AlCl₂–Cl bond-breaking step AlCl₃* → AlCl₂* + Cl* on Al-terminated Al₃Ta(110) with 8.6 CH₃ nm⁻² preadsorbed, 1.4 nm² of surface per periodic cell by RPBE//rev-vdW-DF2 (remark: an adsorbed state may be short-lived; the layer has a lower arrangement that the search missed; no saddle was found on the path) -> energy of the proposed path's top above the adsorbed reactant 3.10 eV